Simulation summary

Formula	Space group	Functional	Remark	Mixing enthalpy with respect to Fm-3m CaF2 and Fm-3m ZnF2 [meV atom⁻¹]
calcium zinc fluoride (Ca3ZnF8)	#221	rSCAN	doubtful: it includes the strain energy of another functional's geometry	30.09
calcium zinc fluoride (CaZn3F8)	#221	r2SCAN	doubtful: the cell and its end members may not have kept one structure	32.91